Calculated properties

Crystal; Case; Functional; Remark; Result
(0001) surface of β-Si3N4 with NH2 and NH coverages of 6.0 and 6.0 nm⁻²; "O atom (in a molecule with no bond to the surface; bonded to C; one of 6 alike) of intact adsorbed dicobalt hexacarbonyl tert-butylacetylene, 0.67 nm⁻² coverage"; HSE06 ΔSCF on r²SCAN+rVV10 geometries; "not checked against measurements; less sure, as electrons probably drifted into a level that the hole pulls down"; core-level O 1s binding-energy shift (relative to O bonded to C in gaseous CCTBA) -0.98 eV
Ba,Mo:HfO2, orthorhombic Pbcn, 6.25% Ba + 6.25% Mo on cation sites; stress-free, Hf28Ba2Mo2O64 SQS supercell, one configuration; DFT-r2SCAN; not checked against measurements; "shortest edge of the pseudocubic cell 4.960 Å; middle edge of the pseudocubic cell 5.225 Å; longest edge of the pseudocubic cell 5.750 Å"
initially bare diamond(100), with symmetric dimers (2×1), after adsorbing 4.0 HF per nm²; in-plane supercell area: 1.01 nm2; RPBE//r²SCAN+rVV10; "r2SCAN+rVV10 missed its lab check on level shifts; r2SCAN+rVV10's magnetism here may be an artefact"; shift of the vacuum level from the unmodified surface (against the potential deep in the slab) -0.26 eV
amorphous SiO2 with 4.1 OH/nm²; "band of the N-C stretch of CH3 bonded to N (mixed with the N-C stretch of CH2 bonded to C and N; one mode per cell) at the reacting site before the step O-H* + (O)2Hf(NEtMe)2* → (O)3Hf(NEtMe)* + HNEtMe (earlier: Hf(NEtMe)4 binds at O-H and loses NEtMe as HNEtMe, then the grafted group loses NEtMe as HNEtMe to another O-H), slab model with a cell area of 1.5 nm²"; r²SCAN+rVV10; one small patch, and a learned potential made the glass; "mean length of the stretching bonds 1.451 Å; Cartesian force constant between the bond's two atoms (along the bond) 20.4 eV/Å²; share of the named motion in the band 57 %"
pre-reaction complex of the gas-phase ligand exchange AlF3 + GeH4 → AlHF2 + GeH3F; singlet state; PBE0-D3(BJ)//ωB97X-D3(BJ); not checked against measurements; enthalpy at 298 K relative to the separated reactants -35.0 kJ/mol
β-ZrF4 (-111) surface; ligand transfer F* + B(CH3)3 → CH3* + BF(CH3)2, which hands CH3 to a top Zr atom (originally bonded to 6 F), in-plane supercell area: 1.80 nm2; r²SCAN+rVV10; not checked against measurements; "adsorption energy before reaction (negative if bound) -0.35 eV; reaction energy (from the separated reactants to the separated products) 0.86 eV; reaction energy (from the separated reactants to the adsorbed products, before desorption) 0.35 eV; desorption energy of the gaseous product 0.50 eV"
4H-SiC(0001), with one OH on each top Si atom; ordered monolayer of the aminosilane C10H17NSi (O-H* + R-SiMe2(NMe2) → O-SiMe2R* + HNMe2, R = phenyl); BEEF-vdW on rev-vdW-DF2 geometries; "not checked against measurements; on the hexagonally stacked one of this polytype's two terraces; a small difference, which magnifies errors"; reaction energy per added molecule (on going from 2.44 to 3.05 per nm², negative if favourable) 1.0 eV
non-crystalline In-Zn oxide of metal composition In:Zn = 2:1; "O atom (bonded to 4 In; 2.96 Å from the defect) at an O vacancy holding one H (charge +1; as H on metal; the missing O was bonded to 2 In and 2 Zn; nearest metals Zn at 2.2 Å, Zn at 2.3 Å, In at 2.3 Å, In at 2.6 Å and In at 3.0 Å)"; DFT-r2SCAN; "such values missed their lab check; a learned potential made the glass; the sign means little, as η is near 1"; "quadrupole coupling C_Q of ¹⁷O -1.73 MHz; field-gradient asymmetry η 0.97"
Co_i in amorphous AlN; q = +2, EF = Eg/2 above the VBM, average of the lowest-energy sites of all cells; DD-PBE0 on r²SCAN geometries; "not checked against measurements; a learned potential made the glass"; solution energy (against a free Co atom) -1.91 eV
non-crystalline In-Zn oxide of metal composition In:Zn = 1:5; "O atom (bonded to 1 In and 3 Zn; 2.90 Å from the defect) at an O vacancy (charge 0; the missing O was bonded to 2 In and 2 Zn; nearest metals In at 1.5 Å, Zn at 2.0 Å, In at 2.5 Å, Zn at 2.5 Å and Zn at 3.3 Å)"; DFT-r2SCAN; "such values missed their lab check; a learned potential made the glass; includes a lasting rearrangement of the glass"; "quadrupole coupling C_Q of ¹⁷O -3.01 MHz; field-gradient asymmetry η 0.79"
aqueous Si(OH)2F-OSiH3 + OH⁻ reaction (Si–O cleavage, SiO2 cluster model); microsolvated by 4 extra waters, 1 mol/L etchant, associative route; DLPNO-CCSD(T)/CBS//B3LYP-D4 plus ωB97M-V/SMD solvation; this method missed its lab check; "Gibbs energy barrier at 25 °C (largest rise from the reactants or any minimum reached first) 65.8 kJ/mol; log10 of the Eyring rate per bond in s⁻¹ (25 °C, 1 mol/L of etchant) 1.3"
aqueous-phase Si–C scission by HF in the SiF3-CH2Si(OH)3 cluster model of SiC or SiCO; microsolvated by 3 extra waters, 1 mol/L etchant, associative route; ωB97M-V/C-PCM//B3LYP-D4; "this method missed its lab check; the change with temperature is unreliable"; log10 of the Eyring rate per bond in s⁻¹ (80 °C, 1 mol/L of etchant) -9.9
luzonite-type Ga3AlAs4; Au_i center, ordered alloy; DFT-HSE06; "a lower state may be missing; spin-orbit coupling matters here, and is left out; less sure for a partly filled d or f shell; this method missed its lab check"; "transition level above valence band (+1/-1) 1.26 eV; transition level below conduction band (+1/-1) 0.41 eV"
Ge substituting for W in amorphous WSi2; averaged over the different sites; PBEsol on r²SCAN geometries; "not checked against measurements; a learned potential made the glass; other atoms move most in some hops; sites were chosen for an easy hop of the host's atom"; barrier to hop into a neighbouring W vacancy 0.57 eV
MgO; Mn_Mg center, charge +1, spin 2, about D4h symmetry, nucleus: O with 5 Mg at 2.08 to 2.10 Å and 1 Mn at 2.16 Å, 2.16 Å from the atom with the most spin, mean of 2 alike; PBEsol on HSE06 geometries; -; "isotropic ¹⁷O hyperfine coupling a -14.2 MHz; axial ¹⁷O hyperfine coupling b (A∥ = a + 2b) -2.62 MHz; quadrupole coupling eQVzz/h of ¹⁷O -0.66 MHz; net spin on the atom (in its Voronoi cell) 0.101 electrons"
the reaction AlI3* → AlI2* + I* on Al-terminated Al3Ti(110) precovered with 3.6 N(CH3)2 per nm²; 1.4 nm² cell; RPBE//rev-vdW-DF2; "the layer rearranges into a higher form than its reference, and a lower one may exist; the barrier may be too high, as the path starts above the reactants' lowest state; the saddle has no imaginary mode on a rigid slab; the reactant is unbound in this method, so this means little"; activation barrier from the adsorbed reactant 1.01 eV